Computed values

Compound; Space group; Theory; Effective mass of electrons [m₀]
AuS2Cl; C222_1, no. 20; rVV10; 0.39
BeHg3TeS3; R3m, no. 160; HSE06; 0.12
In3P2Sb; Cm, no. 8; AK13; 0.09
Ca3Bi2Se6; R-3m, no. 166; rVV10; 0.21